DFT results

sinoite (Si2N2O), (110) facet, 9.3 Å film
functional: PBE+D3(BJ)
electron affinity χ: 2.74 eV

Hf1 S1 Se1 (space group C2/m), 2D sheet, 2 layers
functional: DFT-PBEsol
electron affinity χ: 5.21 eV